3R-MoSe2, ultrathin sheet, 2 layers thick by PBE+D3(BJ) (remark: doubtful) => ionization energy 5.05 eV